Computed values

* Ni12Ta2Si7 in P-3: mBEEF (remark: doubtful: it includes the strain energy of another functional's geometry) formation enthalpy -0.48 eV atom⁻¹
* α-hexalithium uranate: r2SCAN static k value 6.6
* CuBaSO6 in P312: GAM formation enthalpy -0.94 eV atom⁻¹
* C2H2N4O12 in P21/c, biaxial ε∥ = -2.4%, (010) plane: HSE06+D3(BJ) calculated direct gap Eg,dir 5.879 eV, harmonic mean of the directional hole effective masses 2.951 m_0